When Al4S4BrClI2 (space group P1) is calculated with HSE06+D3(BJ), the volume is 26 Å³ per atom.
We ran PBEsol on AsCs2NO6 (space group Pmm2) and found that its volume is 19 Å³ per atom.